With r²SCAN, we obtain for HfSe2 (hafnium(IV) selenide) in P21/c a mean first-shell distance at the Se site of 2.735 Å.
With PBEsol, we obtain for Ag4InSe8Y3 in C2/m a mean first-shell distance at the Se site of 2.431 Å.
Calculations on BiSbSe6Y2 in Pm with r²SCAN yield a mean first-shell distance at the Se site of 2.925 Å.
With r²SCAN, we obtain for MgMoSe4 in P2/c a mean first-shell distance at the Se site of 2.553 Å.
Calculations on Se7Si2Y2 in C2/m with r²SCAN yield a mean first-shell distance at the Se site of 2.266 Å.
Calculations on Sc2Se3 (scandium sesquiselenide) in C2/m with HSE06 yield a mean first-shell distance at the Se site of 2.718 Å.